First-principles data

In₃V₃As₈ [Pm, No. 6] was studied in PBE, where its magnetization M equals 0.05 μB per atom.
Within PBE, MoCoCu₂ [Amm2, No. 38] is found to have a magnetization M of 0.11 μB per atom.
MnNiBAs [Pm, No. 6] (P = 6 GPa) was studied in PBEsol, where its magnetization M equals 0.24 μB per atom.
Within PBE, V₂HfMoO₈ [Cmmm, No. 65] is found to have a magnetization M of 0.33 μB per atom.
Within RPBE, gamma′-Fe4C [Pm-3m] (+1.5% uniaxial strain along [111]) is found to have a magnetization M of 1.64 μB per atom.
Y2NiRuO6 [P21/c] was studied in PBE+U, where its magnetization M equals 0.00 μB per atom.
VFeP₂S₆ [C2, No. 5] was studied in HSE06, where its magnetization M equals 0.10 μB per atom.
CoRu₂ [P3̄m1, No. 164] was studied in r2SCAN, where its magnetization M equals 0.72 μB per atom.